Simulation summary

* Ge<sub>2</sub>P<sub>2</sub>S<sub>6</sub> [P2<sub>1</sub>/c]: DFT-HSE06 calculated band gap 2.80 eV
* Ba<sub>2</sub>CaSbO<sub>6</sub> [R-3]: DFT-r2SCAN net magnetization 0.10 μB per atom
* La<sub>2</sub>AgGa<sub>3</sub>Al<sub>4</sub> [P-4m2]: DFT-r2SCAN imaginary dielectric function ε<sub>2</sub> (interband only) at 0.5 eV 73, imaginary dielectric function ε<sub>2</sub> (interband only) at 0.75 eV 52, imaginary dielectric function ε<sub>2</sub> (interband only) at 1 eV 49, imaginary dielectric function ε<sub>2</sub> (interband only) at 1.25 eV 40, imaginary dielectric function ε<sub>2</sub> (interband only) at 1.5 eV 33, imaginary dielectric function ε<sub>2</sub> (interband only) at 2 eV 28
* Ba<sub>2</sub>Pt<sub>4</sub>Ga<sub>3</sub>Bi [P-4m2]: DFT-r2SCAN free-carrier plasma frequency 3.93 eV, Fermi-surface rms average of v<sub>F</sub> 5.73 ×10⁵ m/s, ρλ 19.5 ×10⁻¹⁶ Ω m², lowest plasma frequency ω<sub>p</sub> 2.01 eV, largest principal value of ω<sub>p</sub> 4.59 eV, resistivity–mean free path product along the best axis 14.4 ×10⁻¹⁶ Ω m²
* RaAl<sub>2</sub>Br<sub>8</sub> [P2/c]: r2SCAN+rVV10 calculated direct gap E<sub>g</sub>,dir with spin-orbit coupling included 4.88 eV
* Zr<sub>2</sub>Cr<sub>3</sub>Fe [Amm2]: DFT-r2SCAN formation energy per atom 0.08 eV per atom
* Zr<sub>4</sub>Sn [Imma]: DFT-r2SCAN stiffness coefficient c<sub>11</sub> 144 GPa, stiffness coefficient c<sub>12</sub> 67.1 GPa, stiffness coefficient c<sub>13</sub> 91.4 GPa, stiffness coefficient c<sub>22</sub> 202 GPa, stiffness coefficient c<sub>23</sub> 47.3 GPa, stiffness coefficient c<sub>33</sub> 169 GPa
* Mn<sub>2</sub>Ti<sub>3</sub>Sb(PO<sub>4</sub>)<sub>6</sub> [R3]: r2SCAN+U mean Mn Bader volume 11.5 Å^3, mean Ti Bader volume 7.4 Å^3, mean Sb Bader volume 16.0 Å^3, mean P Bader volume 2.8 Å^3, mean O Bader volume 15.4 Å^3